With r²SCAN, we obtain for tantalum chromium carbide (Ta2Cr2C3) [C2/m, #12] a ρ × λ of 25.4 10⁻¹⁶ Ω m², a resistivity × electron MFP, best axis of 20.8 10⁻¹⁶ Ω m², a ρλ along the worst axis of 40.2 10⁻¹⁶ Ω m² and a net transport spin polarization along the majority-spin direction of 0.00 %.